Simulation summary

H-passivated Ge(001)-(2×1), neutral In atom on Ge's site, periodic surface cell, 1.28 nm² / r2SCAN+rVV10 / average In–host bond length for In in the sixth atomic layer 2.56 Å / mean In–host bond distance at a ninth-layer site 2.56 Å / average In bond length to host neighbours in the surface layer, that site's H removed 2.59 Å